Calculated properties

an O vacancy near the interface of orthorhombic Hf0.5Zr0.5O2(100) on amorphous Al2O3, 2.3 Å into the amorphous Al2O3 from interface 1, at a site bonded to 3 Al by HSE (remark: one site in one model; a metastable level; this method missed its lab check; includes rebonding) -> vertical level above valence band of orthorhombic Hf0.5Zr0.5O2 (charge +1 to 0) 5.28 eV, relaxation energy after the vertical transition (charge +1 to 0) 1.70 eV, vertical level above valence band of orthorhombic Hf0.5Zr0.5O2 (charge 0 to +1) 1.31 eV, relaxation energy after the vertical transition (charge 0 to +1) 2.27 eV, mass-weighted displacement ΔQ between the charge states (+1/0) 7.2 amu^½ Å